When Ta3TiRu4 (space group #229) is calculated with SevenNet-0 (machine-learned potential) (remark: doubtful: the cell and its end members may not have kept one structure), the ΔE_mix vs. Pm-3m TiRu and Pm-3m TaRu is -1.717 meV atom⁻¹.